Computed values

With r²SCAN+rVV10, we obtain for a surface Mo atom (bonded to 10 Mo, and to C of the adsorbate; level with the adsorbate-free surface's top heavy atom; one of 2 alike) beside intact adsorbed pyridine on bare Mo(110) (coverage 0.89 per nm²) a min. Mo-Mo bond distance of 2.64 Å, a maximum bond distance r$_{max}$(Mo–Mo) of 3.16 Å and a Mo–C bond length to the adsorbate of 2.45 Å.